Computed values

| formula | symmetry | functional | remark | result | experiment |
|---|---|---|---|---|---|
| monoclinic PuZrF7 | P21 | r2SCAN+U | - | mean Bader charge (Pu) 2.42 e; mean Bader charge (Zr) 2.90 e; mean Bader charge (F) -0.76 e | - |
| tetragonal ScMnCuSi2 | I-4m2 | DFT-r2SCAN | - | magnon bandwidth 157 meV | - |
| rhombohedral AgReBr6 | R-3 | r2SCAN+rVV10 | - | field gradient Vzz (Ag) -1.14 ×10²¹ V/m²; field gradient's asymmetry (Ag) 0.00; field gradient Vzz (Re) -0.80 ×10²¹ V/m²; field gradient's asymmetry (Re) 0.00; quadrupole coupling size (Re) 37.6 MHz; highest NQR line (Re) 11.3 MHz | - |
| Ca3Mg2Pd3 | P63/mcm | DFT-r2SCAN | - | reflectance (450 nm) 45 %; reflectance (550 nm) 68 %; reflectance (633 nm) 75 %; reflectance (650 nm) 75 % | - |
| orthorhombic La2CuZn3 | Pmm2 | DFT-r2SCAN | - | interband ε2 (0.5 eV) 88; interband ε2 (0.75 eV) 52; interband ε2 (1 eV) 39; interband ε2 (1.25 eV) 34; interband ε2 (1.5 eV) 26; interband ε2 (2 eV) 13 | - |
| Fe3Co4Ir | P4/mmm | DFT-r2SCAN | - | states at Fermi level with spin-orbit coupling 0.63 per eV per atom; cohesive energy with spin-orbit coupling 4.98 eV/atom | - |
| tetragonal Zr3Rh2Zn | P4/mmm | DFT-r2SCAN | - | reflectance (450 nm) 41 %; reflectance (550 nm) 55 %; reflectance (633 nm) 61 %; reflectance (650 nm) 61 % | - |
| orthorhombic Cr2C (dichromium carbide) | Pnma | DFT-r2SCAN | - | plasma frequency 2.46 eV; rms Fermi velocity 1.86 ×10⁵ m/s; resistivity times mean free path 16.1 ×10⁻¹⁶ Ω m²; lowest plasma frequency 2.19 eV; highest plasma frequency 2.74 eV; resistivity times mean free path along best axis 13.1 ×10⁻¹⁶ Ω m² | - |
| orthorhombic CuSO4 (copper(II) sulfate) | Pban | r2SCAN+U+rVV10 | - | energy of formation -1.23 eV/atom | CuSO4 (Pnma): formation enthalpy -1.3298 eV/atom (298 K) |
| TlUO3Cl | P21/m | r2SCAN shifted to the HSE06 gap + SOC | - | onset of direct absorption at 1 per μm 3.12 eV; computed onset above band gap 0.03 eV; onset of direct absorption at 10 per μm 3.56 eV; direct absorption at 589 nm 0.00 per μm; efficiency of an ideal solar cell 0.5 μm thick by direct absorption 3.0 % | - |
| tetragonal Mg4RhAg3 | P4/mmm | DFT-r2SCAN | - | electrons per atom (filled shells, Rh 4d) 8.9; band centre from the Fermi level (filled shells, Rh 4d) -2.02 eV; electrons per atom (filled shells, Ag 4d) 9.9; band centre from the Fermi level (filled shells, Ag 4d) -5.37 eV | - |
| Ag2AlF5 | Immm | DFT-r2SCAN | - | hole mass (along a) 4.1 m_e; hole mass (along b) 5.7 m_e; hole mass (along c) 24 m_e | - |
| cubic Tl2MnGeF6 | Fm-3m | r2SCAN+U | - | electron density of states mass 3.0 m_e; effective density of conduction states at 300 K 1.3e+20 per cm³; distance to the next conduction band of its spin 0.17 eV; hole mass 1.9 m_e; hole density of states mass 3.6 m_e; effective density of valence states at 300 K 1.7e+20 per cm³ | - |
| tetragonal Y5P4O | I4 | DFT-r2SCAN | metallic, and in good metals electrons carry most of the heat | bulk over shear modulus 1.43; longitudinal sound speed 5.98 km/s; transverse sound speed 3.59 km/s; mean sound speed 3.97 km/s; Debye temperature 426 K; minimum lattice thermal conductivity 0.95 W/(m K) | - |
| La3CBi | Cmmm | r2SCAN+rVV10 | - | plasma frequency 2.93 eV; rms Fermi velocity 3.61 ×10⁵ m/s; resistivity times mean free path 22.2 ×10⁻¹⁶ Ω m²; lowest plasma frequency 2.23 eV; highest plasma frequency 3.25 eV; resistivity times mean free path along best axis 18.5 ×10⁻¹⁶ Ω m² | - |
| orthorhombic BaLaAgSi3 | Fmmm | DFT-r2SCAN | - | nearest neighbours (Si–Si) 2.34 Å; nearest neighbours (Ag–Si) 2.52 Å; nearest neighbours (La–Si) 3.23 Å; nearest neighbours (Ba–Ag) 3.39 Å | - |